compound	space group	case	theory	remark	result	expt.
Ba₃RuFe₂O₉	P-3m1, #164	-	r2SCAN+SOC	-	net spin moment 0.79 μ_B/atom	-
LaZr2Ga2	I4/mmm	(100) surface, 4.3 Å film	HSE	-	theoretical VBM–CBM gap 0.00 eV	-
InGa₅AlSb₇	Cm, #8	Se at the Sb position (site 4 of 7), site fraction 1/21	HSE	doubtful: it includes the strain energy of another functional's geometry	energy of substitution 0.34 eV	-
(100) Ti₄Al surface	Imma, #74	slab thickness = 4.4 Å	r2SCAN+D3(BJ)	-	work function 4.23 eV	-
TiW	Cmme	(010) surface, 9.1 Å film	r²SCAN	-	electronic density of states near the Fermi level (within about 0.2 eV) 1.320 states/eV per atom	-
ordered In₀.₂₅Ga₀.₃₇₅Al₀.₃₇₅Sb	P1, #1	neutral interstitial O atom, supercell size: 32 atoms	r2SCAN+D3(BJ)-ATM	-	theoretical largest eigenvalue gap in the neighborhood of the Fermi level 0.522 eV; theoretical E_gap (HOMO-LUMO) 0.522 eV	-
(100) Al₅NP₃As surface	Imm2, #44	slab thickness = 3.8 Å	HSE	doubtful: it includes the strain energy of another functional's geometry	surface energy per unit area 0.74 J/m²	-
WO3	P63/mcm	-	AM05	-	theoretical largest eigenvalue gap in the neighborhood of the Fermi level 1.046 eV; theoretical E_gap (HOMO-LUMO) 1.046 eV	WO3 (P21/c): band gap = 2.7 eV
RbAlS₂	C2/c, #15	-	TASK	-	absorption edge at α = 10 μm⁻¹ 6.663 eV; reflectance R at λ = 589 nm 7.665 %; RI at 589 nm 1.766; absorption index k at 589 nm 0.000; RI at 193 nm 2.298; absorption index k at 193 nm 0.116	-
Ba5Ga2Bi5	C2/m	(110) surface, 4.5 Å film	HSE	-	electronic density of states near the Fermi level (within about 0.2 eV) 0.369 states/eV per atom	-
4H-SiC	P6₃mc, #186	P at the C position (site 2 of 2), site fraction 1/16	rSCAN	doubtful	energy of substitution 3.19 eV	-
(100) Ba₂HgAsBi surface	Cmc2₁, #36	slab thickness = 7.2 Å	HSE	-	theoretical Eg^dir 1.156 eV	-
ordered W₀.₇₅Mo₀.₂₅SeTe	P-6m2, #187	Nb at the Mo position, site fraction 1/4	HSE	doubtful: it includes the strain energy of another functional's geometry	energy of substitution -0.90 eV	-
(11-20) ScAl₂Si₂ surface	P-3m1, #164	slab thickness = 10.3 Å	r²SCAN	-	mean distance to the closest neighbouring atom 2.531 Å; z_max − z_min of the slab's atomic positions 8.588 Å; shortest interatomic distance 2.451 Å	-
YRhPt	C2/m, #12	Ni at the Rh position, site fraction 1/12	HSE	-	electronic density of states near the Fermi level (within about 0.4 eV) 0.599 states/eV per atom	-
Hf3Fe2In3	P31m	-	HSE12	-	electronic density of states near the Fermi level (within about 0.4 eV) 0.499 states/eV per atom	-
(010) ordered Mg₀.₅Cd₀.₅S₀.₅Se₀.₅ surface	Cm, #8	slab thickness = 4.2 Å	HISS	-	electron affinity (EA) 3.16 eV	-
Y₆Si₂AsTe₃	P-1, #2	neutral Y vacancy defect (next to 3 Si and 3 Te), supercell size: 36 atoms	HSE	-	electronic density of states near the Fermi level (within about 0.4 eV) 0.181 states/eV per atom	-
Co₄AlB	I422, #97	-	r²SCAN	-	ρ 7.400 g/cm3; mean distance to the closest neighbouring atom 2.254 Å; average bond length from B to its 10 closest atoms 2.262 Å; average bond length from Al to its 10 closest atoms 2.262 Å	-
chalcopyrite CuGaS₂	-	Fe at the Ga position, site fraction 1/8	HSE	-	theoretical largest eigenvalue gap in the neighborhood of the Fermi level 1.348 eV; theoretical E_gap (HOMO-LUMO) 1.348 eV; net spin magnetisation per cell 5 μ_B; maximum spin magnetic moment on a single atom 3.847 μ_B	undoped CuGaS2 (chalcopyrite, I-42d): band gap = 2.44 eV
Ge₅Si₇	P2, #3	-	GFN1-xTB (tight binding)	-	theoretical largest eigenvalue gap in the neighborhood of the Fermi level 0.304 eV; theoretical E_gap (HOMO-LUMO) 0.304 eV	-
Mg₂Sc₂Cu	I4/mmm, #139	-	GGA-PBEsol	without LO-TO splitting	top zone-centre optical mode 259 cm⁻¹	-
WMoCrC₃	P3m1, #156	neutral antisite W on the Mo sublattice, supercell size: 24 atoms	r²SCAN	doubtful: the average over energy may be far from the value at the Fermi level itself, and can even change the other way	electronic density of states near the Fermi level (within about 0.4 eV) 0.232 states/eV per atom	-
Ni3In4	C2/m	-	PBEsol+DMFT	-	largest local d moment surviving at long times in the paramagnet 0.061 μ_B; instantaneous d-shell moment (maximum over sites) 0.966 μ_B; quasiparticle mass renormalization 1.244	-